cadmium beryllium selenide CdBeSe2 in I-42d, temperature: 300, mass of: Cd, mass: 200.6; Boltzmann equation in r2SCAN, with Cd's mass set to 200.6; wave-like tunneling fraction of the lattice thermal conductivity at room temperature from the Boltzmann transport equation in r2SCAN with the mass of one element altered 1.69 %; r2SCAN BTE 4ph share of heat-carrying phonon scattering at room temperature with mass substitution on one element 10.4 %; κ-weighted median phonon MFP at room temperature with mass substitution on one element (Boltzmann transport, r2SCAN meta-GGA) 214.7 nm; κph,a (300 K, r2SCAN BTE, modified mass for one atomic species) 5.74 W m⁻¹ K⁻¹; κl,b (300 K, BTE, r2SCAN, mass substitution on one element) 5.74 W m⁻¹ K⁻¹; κL along c at room temperature (r2SCAN BTE, mass of one atomic species changed) 4.80 W m⁻¹ K⁻¹
Ga2 Si1 Te1 in I-42d; r2SCAN's bands fitted to HSE06's (with spin-orbit coupling); HSE06 band gap of the underlying bands, including spin–orbit coupling 1.31 eV
cesium palladium arsenide Cs2PdAs2 in Cmcm, (010) facet; r2SCAN+rVV10; surface energy σ 0.27 J/m^2
3C-SiC; r2SCAN; lattice contribution to the thermal conductivity along a at room temperature (Boltzmann transport, r2SCAN functional) 491.53 W m⁻¹ K⁻¹; κph(300 K) parallel to b from the Peierls–Boltzmann equation at the r²SCAN level 491.53 W m⁻¹ K⁻¹; κph ∥ c (300 K, BTE, r2SCAN) 491.53 W m⁻¹ K⁻¹; Λ at κ_cum/κL = 0.5 (r2SCAN phonon BTE, 300 K) 514.3 nm; isotopically pure average lattice thermal conductivity at room temperature (r2SCAN, BTE) 571.80 W m⁻¹ K⁻¹; four-phonon scattering rate of heat-carrying phonons normalized to their total rate at room temperature (Boltzmann equation, r2SCAN functional) 1.3 % [experiment: thermal conductivity = 4.9 W/(cm K) (β), thermal conductivity = 490 W/(m K) (β (3C), single crystal, 300 K)]
intermetallic SrPdIn in Pnma; r2SCAN; computed bandgap 0.00 eV
strontium cerium oxide Sr2CeO4 in Pbam; r2SCAN+rVV10; density 5.57 g/cm^3; ΔE vs. competing phases -32 meV/atom; E_coh per atom 6.19 eV per atom
intermetallic Sc3Mg2Tc in P-3m1; revTPSS; magnetization M 0.00 Bohr magnetons per atom
magnesium mercury telluride MgHg4Te5 in I-4m2, (100) facet; r2SCAN+rVV10; surface energy σ 0.30 J/m^2